{"formula": "La4BiO4I", "sg": "Cmmm", "xc": "r2SCAN+rVV10", "magnetization M [μB/atom]": 0.00}
{"formula": "Mo", "xc": "DFT (PBE)", "magnetization M [μB/atom]": 0.00}
{"formula": "Rb2S4SiZn", "sg": "I-4", "xc": "r2SCAN+rVV10", "magnetization M [μB/atom]": 0.00}
{"formula": "BaMoO6Se", "sg": "P3m1", "xc": "r2SCAN+U", "magnetization M [μB/atom]": 0.00}